Co₄NiSc₅ [P4/mmm] by r2SCAN -> Drude plasma frequency 4.41 eV, vF,rms 5.58 ×10⁵ m/s, ρλ 15.3 ×10⁻¹⁶ Ω m², ωp,min 4.32 eV, max. plasma freq. 4.45 eV, ρλ product along the best axis 14.5 ×10⁻¹⁶ Ω m²
Mg₄MnSe₅ [Cm] by r²SCAN+rVV10 -> n-type DOS effective mass 0.26 mₑ, Nc at room temperature 3.3e+18 per cm³, splitting between the lowest CB and the next like-spin CB 0.31 eV, hole effective mass mh* 3.3 mₑ, valence-band density-of-states effective mass 4.8 mₑ, NV (300 K) 2.6e+20 per cm³
IrRh [R3̄m] by r2SCAN -> R at λ = 450 nm 76 %, R at λ = 550 nm 79 %, R at λ = 633 nm 78 %, R at λ = 650 nm 78 %
AuCa₆In₂ [P4₂/mnm] by r2SCAN -> interband ε2 at 3 eV 3.3, interband ε2 at 5 eV 4.2